{"compound": "trimethyl(pyrrolidino)silane adsorbed on amorphous Si2N2O with 1.7 NH2, 3.4 OH and 3.4 NH per nm²", "system": "coverage 0.85 per nm², intact", "method": "r²SCAN+rVV10", "remark": "one small patch, and a learned potential made the glass; the surface is metastable, as it has a lower form", "deformation energy of the surface [eV]": 0.04, "deformation energy of the adsorbate [eV]": 0.04, "interaction energy of the deformed adsorbate and surface [eV]": -0.97, "nonlocal dispersion term of the adsorption energy [eV]": -0.51}
{"compound": "clean Si-Co-Si trilayer-terminated CoSi2(111) with adsorbed Si2H6", "system": "not dissociated, surface concentration 0.91E14 cm-2", "method": "r²SCAN+rVV10", "remark": "at best metastable, as a reacted form is lower in r2SCAN+rVV10", "deformation energy of the surface [eV]": 0.00, "deformation energy of the adsorbate [eV]": 0.01, "interaction energy of the deformed adsorbate and surface [eV]": -0.33, "nonlocal dispersion term of the adsorption energy [eV]": -0.24}
{"compound": "CoCp(CO)2 adsorbed on β-Si3N4(0001) with 6.0 F and 6.0 NH per nm²", "system": "not dissociated, surface concentration 0.67E14 cm-2", "method": "r²SCAN+rVV10", "deformation energy of the surface [eV]": 0.02, "deformation energy of the adsorbate [eV]": 0.00, "interaction energy of the deformed adsorbate and surface [eV]": -0.68, "nonlocal dispersion term of the adsorption energy [eV]": -0.40}
{"compound": "SiMe3Cl adsorbed on bare Si(100), with buckled dimers (p(2×2))", "system": "coverage 0.85 per nm², intact", "method": "r²SCAN+rVV10", "remark": "at best metastable, as a reacted form is lower in r2SCAN+rVV10", "deformation energy of the surface [eV]": 0.11, "deformation energy of the adsorbate [eV]": 0.09, "interaction energy of the deformed adsorbate and surface [eV]": -0.88, "nonlocal dispersion term of the adsorption energy [eV]": -0.28}
{"compound": "SiHMe3 adsorbed on bare MgO(100)", "system": "not dissociated, surface concentration 0.71E14 cm-2", "method": "r²SCAN+rVV10", "deformation energy of the surface [eV]": 0.01, "deformation energy of the adsorbate [eV]": 0.04, "interaction energy of the deformed adsorbate and surface [eV]": -0.53, "nonlocal dispersion term of the adsorption energy [eV]": -0.27}
{"compound": "SiMe3(NMe2) adsorbed on bare hexagonal La2O3(0001)", "system": "not dissociated, surface concentration 0.83E14 cm-2", "method": "r²SCAN+rVV10", "deformation energy of the surface [eV]": 0.08, "deformation energy of the adsorbate [eV]": 0.14, "interaction energy of the deformed adsorbate and surface [eV]": -1.17, "nonlocal dispersion term of the adsorption energy [eV]": -0.50}
{"compound": "SiHCl3 adsorbed on hydroxylated monoclinic ZrO2(-111), with 4.5 bridging OH per nm²", "system": "coverage 0.75 per nm², intact", "method": "r²SCAN+rVV10", "remark": "at best metastable, as a reacted form is lower in r2SCAN+rVV10; a bond of the surface opens", "deformation energy of the surface [eV]": 1.84, "deformation energy of the adsorbate [eV]": 3.41, "interaction energy of the deformed adsorbate and surface [eV]": -7.41, "nonlocal dispersion term of the adsorption energy [eV]": -0.46, "zero-point energy change on adsorption [eV]": 0.05, "highest harmonic wavenumber of the adsorbate [cm-1]": 2049}
{"compound": "Si2H6 adsorbate on a bare germanium (100) substrate, p(2×2) buckled-dimer surface", "system": "not dissociated, surface concentration 0.78E14 cm-2", "method": "r²SCAN+rVV10", "remark": "at best metastable, as a reacted form is lower in r2SCAN+rVV10", "deformation energy of the surface [eV]": 0.03, "deformation energy of the adsorbate [eV]": 0.05, "interaction energy of the deformed adsorbate and surface [eV]": -0.63, "nonlocal dispersion term of the adsorption energy [eV]": -0.28}
{"compound": "CoCp(CO)2 adsorbed on α-cristobalite SiO2(101) with 2.4 OSiMe3 and 2.4 OH per nm²", "system": "coverage 0.61 per nm², intact", "method": "r²SCAN+rVV10", "remark": "one of several forms of this termination", "deformation energy of the surface [eV]": 0.05, "deformation energy of the adsorbate [eV]": 0.01, "interaction energy of the deformed adsorbate and surface [eV]": -0.65, "nonlocal dispersion term of the adsorption energy [eV]": -0.48}
{"compound": "RuCpEt(CO)2 adsorbed on bare TiN(100)", "system": "not dissociated, surface concentration 0.86E14 cm-2", "method": "r²SCAN+rVV10", "deformation energy of the surface [eV]": 1.60, "deformation energy of the adsorbate [eV]": 1.62, "interaction energy of the deformed adsorbate and surface [eV]": -4.98, "nonlocal dispersion term of the adsorption energy [eV]": -0.74}
{"compound": "AlMeCl2 adsorbed on bare Rh(111)", "system": "not dissociated, surface concentration 1.01E14 cm-2", "method": "r²SCAN+rVV10", "deformation energy of the surface [eV]": 0.23, "deformation energy of the adsorbate [eV]": 2.35, "interaction energy of the deformed adsorbate and surface [eV]": -5.00, "nonlocal dispersion term of the adsorption energy [eV]": -0.56}
{"compound": "O3 adsorption complex on OH-covered amorphous Al2O3, with 7.2 OH groups/nm²", "system": "not dissociated, surface concentration 0.90E14 cm-2", "method": "r²SCAN+rVV10", "remark": "one small patch, and a learned potential made the glass; the surface is metastable, as it has a lower form", "deformation energy of the surface [eV]": 0.06, "deformation energy of the adsorbate [eV]": 0.01, "interaction energy of the deformed adsorbate and surface [eV]": -0.70, "nonlocal dispersion term of the adsorption energy [eV]": -0.21, "zero-point energy change on adsorption [eV]": 0.04, "highest harmonic wavenumber of the adsorbate [cm-1]": 1188}
{"compound": "H2 on AlN(0001) with the top Al atoms 75% NH2- and 25% NH3-covered", "system": "not dissociated, surface concentration 1.00E14 cm-2", "method": "r²SCAN+rVV10", "remark": "the slab has an unscreened polarization field", "deformation energy of the surface [eV]": 0.00, "deformation energy of the adsorbate [eV]": 0.00, "interaction energy of the deformed adsorbate and surface [eV]": -0.06, "nonlocal dispersion term of the adsorption energy [eV]": -0.03, "zero-point energy change on adsorption [eV]": 0.05, "highest harmonic wavenumber of the adsorbate [cm-1]": 4365}
{"compound": "atomic Cl adsorbed on Si0.5Ge0.5(100), with OH on each dimer's Si and H on its Ge, on alternate sides of the row", "system": "coverage 0.82 per nm²", "method": "r²SCAN+rVV10", "remark": "one random arrangement of the alloy; a bond of the surface opens", "deformation energy of the surface [eV]": 2.74, "interaction energy of the deformed adsorbate and surface [eV]": -5.10, "nonlocal dispersion term of the adsorption energy [eV]": -0.16, "zero-point energy change on adsorption [eV]": 0.03, "highest harmonic wavenumber of the adsorbate [cm-1]": 508}
{"compound": "InCl3 adsorbed on a free monolayer of MoS2", "system": "coverage 0.72 per nm², intact", "method": "r²SCAN+rVV10", "deformation energy of the surface [eV]": 0.01, "deformation energy of the adsorbate [eV]": 0.16, "interaction energy of the deformed adsorbate and surface [eV]": -0.96, "nonlocal dispersion term of the adsorption energy [eV]": -0.38, "zero-point energy change on adsorption [eV]": 0.01, "highest harmonic wavenumber of the adsorbate [cm-1]": 367}
{"compound": "ClF3 adsorbed on bare monoclinic HfO2(-111)", "system": "coverage 0.76 per nm², intact", "method": "r²SCAN+rVV10", "remark": "at best metastable, as a reacted form is lower in r2SCAN+rVV10", "deformation energy of the surface [eV]": 0.56, "deformation energy of the adsorbate [eV]": 0.78, "interaction energy of the deformed adsorbate and surface [eV]": -3.22, "nonlocal dispersion term of the adsorption energy [eV]": -0.29, "zero-point energy change on adsorption [eV]": 0.02, "highest harmonic wavenumber of the adsorbate [cm-1]": 602}
{"compound": "HBr on a (2×1)-O overlayer at threefold hollows on W(110), θ_O = 1/2 ML", "system": "not dissociated, surface concentration 0.88E14 cm-2", "method": "r²SCAN+rVV10", "remark": "at best metastable, as a reacted form is lower in r2SCAN+rVV10", "deformation energy of the surface [eV]": 0.04, "deformation energy of the adsorbate [eV]": 0.00, "interaction energy of the deformed adsorbate and surface [eV]": -0.43, "nonlocal dispersion term of the adsorption energy [eV]": -0.21, "zero-point energy change on adsorption [eV]": 0.04, "highest harmonic wavenumber of the adsorbate [cm-1]": 2469}
{"compound": "HfI4 on a (2×1)-O overlayer at threefold hollows on Mo(110), θ_O = 1/2 ML", "system": "not dissociated, surface concentration 0.89E14 cm-2", "method": "r²SCAN+rVV10", "deformation energy of the surface [eV]": 0.95, "deformation energy of the adsorbate [eV]": 2.43, "interaction energy of the deformed adsorbate and surface [eV]": -7.25, "nonlocal dispersion term of the adsorption energy [eV]": -1.13, "zero-point energy change on adsorption [eV]": 0.02, "highest harmonic wavenumber of the adsorbate [cm-1]": 197}
{"compound": "O2 adsorbate on the clean (100) surface of copper", "system": "not dissociated, surface concentration 0.99E14 cm-2", "method": "r²SCAN+rVV10", "deformation energy of the surface [eV]": 0.16, "deformation energy of the adsorbate [eV]": 1.80, "interaction energy of the deformed adsorbate and surface [eV]": -4.01, "nonlocal dispersion term of the adsorption energy [eV]": -0.18, "zero-point energy change on adsorption [eV]": 0.05, "highest harmonic wavenumber of the adsorbate [cm-1]": 678}
{"compound": "SiH3(NMe2) adsorbed on bare NiSi(010), in the setting Pnma, whose b is the shortest axis", "system": "coverage 0.89 per nm², intact", "method": "r²SCAN+rVV10", "remark": "the thin slab distorts; the surface is metastable, as it has a lower form", "deformation energy of the surface [eV]": 0.48, "deformation energy of the adsorbate [eV]": 1.88, "interaction energy of the deformed adsorbate and surface [eV]": -4.62, "nonlocal dispersion term of the adsorption energy [eV]": -0.51}
{"compound": "HfCl4/θ-TaN(0001) with a full monolayer of NH on the next-layer N positions", "system": "not dissociated, surface concentration 1.12E14 cm-2", "method": "r²SCAN+rVV10", "remark": "an idealized termination", "deformation energy of the surface [eV]": 1.07, "deformation energy of the adsorbate [eV]": 3.30, "interaction energy of the deformed adsorbate and surface [eV]": -5.89, "nonlocal dispersion term of the adsorption energy [eV]": -0.73, "zero-point energy change on adsorption [eV]": 0.02, "highest harmonic wavenumber of the adsorbate [cm-1]": 307}
{"compound": "HCOOH on Ru(0001) with every fcc hollow filled by H", "system": "not dissociated, surface concentration 0.99E14 cm-2", "method": "r²SCAN+rVV10", "deformation energy of the surface [eV]": 0.01, "deformation energy of the adsorbate [eV]": 0.00, "interaction energy of the deformed adsorbate and surface [eV]": -0.31, "nonlocal dispersion term of the adsorption energy [eV]": -0.18, "zero-point energy change on adsorption [eV]": 0.01, "highest harmonic wavenumber of the adsorbate [cm-1]": 3566}
{"compound": "GaEt3 adsorbed on a free monolayer of h-BN", "system": "not dissociated, surface concentration 0.74E14 cm-2", "method": "r²SCAN+rVV10", "deformation energy of the surface [eV]": 0.02, "deformation energy of the adsorbate [eV]": 0.02, "interaction energy of the deformed adsorbate and surface [eV]": -0.72, "nonlocal dispersion term of the adsorption energy [eV]": -0.44}
{"compound": "C2H6 adsorbate on the clean (111) surface of nickel", "system": "not dissociated, surface concentration 1.20E14 cm-2", "method": "r²SCAN+rVV10", "deformation energy of the surface [eV]": 0.00, "deformation energy of the adsorbate [eV]": 0.01, "interaction energy of the deformed adsorbate and surface [eV]": -0.32, "nonlocal dispersion term of the adsorption energy [eV]": -0.21}
{"compound": "acetic acid adsorbed on amorphous InGaZnO4 with 6.9 OH per nm²", "system": "not dissociated, surface concentration 0.86E14 cm-2", "method": "r²SCAN+rVV10", "remark": "one small patch, and a learned potential made the glass; the surface is metastable, as it has a lower form", "deformation energy of the surface [eV]": 0.41, "deformation energy of the adsorbate [eV]": 0.37, "interaction energy of the deformed adsorbate and surface [eV]": -2.17, "nonlocal dispersion term of the adsorption energy [eV]": -0.35}
{"compound": "Zr(NMe2)4 adsorbed on bare bixbyite Y2O3(111)", "system": "not dissociated, surface concentration 0.52E14 cm-2", "method": "r²SCAN+rVV10", "deformation energy of the surface [eV]": 0.96, "deformation energy of the adsorbate [eV]": 2.38, "interaction energy of the deformed adsorbate and surface [eV]": -6.67, "nonlocal dispersion term of the adsorption energy [eV]": -0.96}
{"compound": "B2H6 on θ = 0.25 ML O (fcc hollows, 2×2) on Ir(111)", "system": "not dissociated, surface concentration 0.98E14 cm-2", "method": "r²SCAN+rVV10", "remark": "at best metastable, as a reacted form is lower in r2SCAN+rVV10", "deformation energy of the surface [eV]": 0.00, "deformation energy of the adsorbate [eV]": 0.00, "interaction energy of the deformed adsorbate and surface [eV]": -0.35, "nonlocal dispersion term of the adsorption energy [eV]": -0.26}